Within r2SCAN, FeCo6Ni2 (C2/m) is found to have a calculated band gap E<sub>g</sub> of 0.00 eV. a Ti<sub>4</sub>TaRu(0 1 0) slab (C2/m) (slab thickness = 6.7 Å) was studied in r2SCAN+D3(BJ)+SOC, where its calculated band gap E<sub>g</sub> equals 0.00 eV. Within HSE06, LaLuO<sub>3</sub> (P6<sub>3</sub>/mmc) is found to have a calculated band gap E<sub>g</sub> of 4.73 eV. Measurements on LaLuO3 (perovskite, Pnma) find an optical gap of 5.6 eV. Within HSE06, a (010)-oriented slab of Ca<sub>3</sub>Pd (roughly 10 Å in thickness, outermost Ca sites occupied by La) is found to have a calculated band gap E<sub>g</sub> of 0.00 eV. an ordered YSc<sub>0.5</sub>Ga<sub>0.5</sub>N<sub>2</sub>(0 1 0) slab (C2/m) (slab thickness = 8.1 Å) was studied in r2SCAN+D3(BJ), where its calculated band gap E<sub>g</sub> equals 1.17 eV. Pt<sub>7</sub>Pd<sub>2</sub> (P-31m) was studied in HSE06, where its calculated band gap E<sub>g</sub> equals 0.00 eV. Ti<sub>2</sub>Ta<sub>2</sub>N<sub>3</sub> (Fmmm) was studied in HSE06, where its calculated band gap E<sub>g</sub> equals 0.00 eV. a BaPdInGa(11-20) slab (R3m) (slab thickness = 6.7 Å) was studied in HSE06, where its calculated band gap E<sub>g</sub> equals 0.00 eV. Within HSE12s, a Ga<sub>3</sub>Al<sub>2</sub>N<sub>2</sub>P<sub>3</sub>(1 0 0) slab (I-4m2) (slab thickness = 5.4 Å) (remark: doubtful: the cells may differ in a second way, such as a distortion that only some of them made, so their differences needn't come from the stated change) is found to have a calculated band gap E<sub>g</sub> of 0.25 eV. PdGaF<sub>6</sub> (P-1) was studied in PBEsol+DMFT, where its calculated band gap E<sub>g</sub> equals 1.08 eV. a ZnO(1 0 0) slab (I4/m) (slab thickness = 8.2 Å) was studied in HSE06, where its calculated band gap E<sub>g</sub> equals 3.01 eV. In the lab, bulk ZnO (P63mc) shows a band gap of 3.2 eV (bulk). CdHg<sub>6</sub>SeTe<sub>6</sub> (Imm2) was studied in r2SCAN-L, where its calculated band gap E<sub>g</sub> equals 0.00 eV. Ag3SbO4 (P-43n) was studied in HSE06 (remark: doubtful), where its calculated band gap E<sub>g</sub> equals 0.42 eV. Within HSE03, an ordered Cd<sub>0.5</sub>Hg<sub>0.5</sub>Te(11-20) slab (P3m1) (slab thickness = 11.5 Å) is found to have a calculated band gap E<sub>g</sub> of 1.44 eV. a Nb<sub>2</sub>Pt(1 0 1) slab (I4/mcm) (slab thickness = 6.0 Å) was studied in HSE06, where its calculated band gap E<sub>g</sub> equals 0.00 eV. Experimentally, bulk Nb2Pt (P42/mnm) has a band gap of 0 eV (a metal, no gap). the (11-20) rhombohedral AuNSr2 surface (R3m, No. 160) (3.8 Å film) was studied in HSE06, where its calculated band gap E<sub>g</sub> equals 1.50 eV. Within PBEsol, Cs<sub>4</sub>CuAgNb<sub>2</sub>S<sub>8</sub> (F222) is found to have a calculated band gap E<sub>g</sub> of 1.95 eV. Within HSE06, an ordered Cd<sub>0.4</sub>Zn<sub>0.6</sub>S<sub>0.8</sub>Se<sub>0.2</sub>(1 0 0) slab (I-4m2) (slab thickness = 5.9 Å) is found to have a calculated band gap E<sub>g</sub> of 2.78 eV. a Mg<sub>2</sub>Ir<sub>3</sub>Sb(10-10) slab (P-3m1) (slab thickness = 3.8 Å) was studied in HISS, where its calculated band gap E<sub>g</sub> equals 0.00 eV. a BaAl<sub>2</sub>S<sub>4</sub>(1 0 0) slab (I422) (slab thickness = 3.8 Å) was studied in HSE06, where its calculated band gap E<sub>g</sub> equals 3.96 eV. Experiment gives bulk BaAl2S4 (cubic, Pa-3) a band gap of 4.1 eV. ordered Cs<sub>0.5</sub>Rb<sub>1.5</sub>GeCl<sub>3</sub>Br (Amm2) was studied in HSE06, where its calculated band gap E<sub>g</sub> equals 2.33 eV. Within LDA, a sheet of ZrPt2Se4Te2 (Cm) (1 layer) (remark: doubtful: the gap is so narrow that the bands may be crossed or inverted) is found to have a calculated band gap E<sub>g</sub> of 0.02 eV. Within r2SCAN, Th<sub>4</sub>CuAg<sub>3</sub>As<sub>4</sub>O<sub>4</sub> (I-42m) (remark: doubtful: the gap is so narrow that the bands may be crossed or inverted) is found to have a calculated band gap E<sub>g</sub> of 0.06 eV. Within MS-PBEl, a Hf<sub>4</sub>IrAs(1 0 1) slab (P4/mcc) (slab thickness = 6.3 Å) is found to have a calculated band gap E<sub>g</sub> of 0.00 eV.